{"formula": "ZrMoZn4", "sg": "F-43m, #216", "case": "neutral Zn-on-Zr antisite (Zn_Zr), 24-atom simulation cell", "xc": "vdW-DF-cx", "DOS near EF (about ±0.4 eV) [states/eV per atom]": 0.724}
{"formula": "Sc2CoSi2", "sg": "C2/m, #12", "case": "Si-site Bi (Bi_Si) (next to 1 Co, 7 Sc and 1 Si), 25% Bi doping", "xc": "DFT-LDA", "DOS near EF (about ±0.4 eV) [states/eV per atom]": 0.672}
{"formula": "Rb2PdF6", "sg": "Fm-3m, #225", "case": "(111) surface, slab thickness = 4.9 Å", "xc": "rev-vdW-DF2", "E_vac − E_VBM [eV]": 6.8}
{"formula": "ordered CdS0.2Te0.8", "sg": "Cm, #8", "case": "(010) surface, slab thickness = 9.0 Å", "xc": "DFT-LDA", "remark": "doubtful: it includes the strain energy of another functional's geometry", "surface energy σ [J/m^2]": 0.4}
{"formula": "ordered Sr2Pd3ZnAl3.5Ga0.5", "sg": "I-42m, #121", "xc": "r²SCAN+SOC", "DOS near EF (about ±0.4 eV) [states/eV per atom]": 0.510}
{"formula": "PdGeS3", "case": "Pd-site In (In_Pd) in a sheet, 1 out of 4", "xc": "DFT-LDA", "theoretical electronic gap between occupied and empty levels [eV]": 0.000}
{"formula": "Zr3Sb4", "sg": "I4/mmm, #139", "case": "Zr-site Sc (Sc_Zr) (14-fold site), 1 out of 15", "xc": "HSE06 hybrid DFT", "substitution energy [eV]": -0.1}
{"formula": "Ti2Mn3PdCd2", "sg": "Fmmm, #69", "xc": "PET-OMat-S (machine-learned potential)", "remark": "doubtful: the cell and its end members may not have kept one structure", "mixing energy relative to TiMn2Cd and TiPd2Cd in the P4/mmm structure [meV per atom]": 15.05}
{"formula": "Sr3Ca3SnSi2", "sg": "P-62c, #190", "xc": "vdW-DF-C09", "remark": "doubtful: it includes the strain energy of another functional's geometry", "E_form [eV atom⁻¹]": -0.6}
{"formula": "Co6Ni7Cu", "sg": "P3m1, #156", "case": "Ni-site Ag (Ag_Ni) (site 6 of 7), 14.3% Ag doping", "xc": "HSE06 hybrid DFT", "remark": "doubtful: the cell isn't fully relaxed", "DOS near EF (about ±0.4 eV) [states/eV per atom]": 0.354, "spin polarization near EF [%]": -35.97, "M_tot per cell [μB]": 17.36, "maximum atom-resolved spin moment [μB]": 2.171}
{"formula": "GdS2", "sg": "P2_1/c, #14", "xc": "r2SCAN meta-GGA", "cell volume per atom [Å^3/atom]": 21}
{"formula": "MgInBi", "sg": "F-43m, #216", "case": "neutral Mg self-interstitial (Mg_i), 24-atom simulation cell", "xc": "TASK", "remark": "doubtful: the moment doesn't fit the electron count, so bands are partly filled on this k-mesh", "theoretical electronic gap between occupied and empty levels [eV]": 0.000}
{"formula": "Ni3Ga2Al", "sg": "P-3m1", "case": "(11-20) surface, 8.1 Å film", "xc": "HSE06 hybrid DFT", "theoretical band gap [eV]": 0.0}
{"formula": "SrB2PtO6", "sg": "R-3", "case": "Ge substituting for B, 7.14% Ge", "xc": "r2SCAN meta-GGA", "unit-cell edge length a [Å]": 4.887, "unit-cell parameter c [Å]": 16.94, "average of the 3 shortest interatomic distances from the doping site [Å]": 1.782, "volume change per atom [%]": 1.343}
{"formula": "PdAg8", "sg": "I4/mmm, #139", "case": "neutral Ag self-interstitial (Ag_i), 27-atom cell, Pd-rich growth conditions", "xc": "GGA-PBEsol", "remark": "doubtful: the cell, or its vacuum, may be too small for this result", "defect formation enthalpy ΔHf [eV]": 5.2}
{"formula": "Ti2TaAl3", "sg": "Cmmm, #65", "case": "(010) surface, slab thickness = 5.9 Å", "xc": "HSE06 hybrid DFT", "E_vac − EF [eV]": 4.2}
{"formula": "Cs2ZnF5", "sg": "P4/mmm, #123", "case": "neutral H at an interstitial site (H_i), 32-atom simulation cell", "xc": "v2-sregTM", "remark": "doubtful: the average over energy may be far from the value at the Fermi level itself, and can even change the other way", "DOS near EF (about ±0.4 eV) [states/eV per atom]": 0.491}
{"formula": "MgPbSe2", "sg": "C2/m, #12", "case": "(100) surface, slab thickness = 16.2 Å", "xc": "HSE12", "theoretical lowest direct bandgap [eV]": 2.051}
{"formula": "Ca2MnBr6", "sg": "C2/m, #12", "case": "two-dimensional structure, 1 ML", "xc": "r²SCAN+rVV10", "hole eff. mass (directional harmonic avg.) [m_0]": 1.190, "maximum atom-resolved spin moment [μB]": 4.623}
{"formula": "Ag3PSe4", "sg": "Pmn2_1, #31", "xc": "r2SCAN meta-GGA", "theoretical band gap [eV]": 0.8}
{"formula": "NbVSi", "sg": "Pnma, #62", "case": "(001) surface, slab thickness = 7.9 Å", "xc": "N12", "E_vac − EF [eV]": 4.0}
{"formula": "AgInSbS4", "sg": "Imma, #74", "case": "S-site Br (Br_S) (next to 1 Ag, 1 In and 2 Sb), 1 out of 16", "xc": "MS-PBEl", "remark": "doubtful: it includes the strain energy of another functional's geometry", "substitution energy [eV]": -0.6}
{"formula": "Fe4Co", "sg": "P-3m1", "case": "(0001) surface, 19.2 Å film", "xc": "r2SCAN meta-GGA", "DOS near EF (about ±0.2 eV) [states/eV per atom]": 1.393}
{"formula": "Ti6Ni3AgAl2", "sg": "I4mm, #107", "xc": "r2SCAN meta-GGA", "E_form [eV atom⁻¹]": -0.3}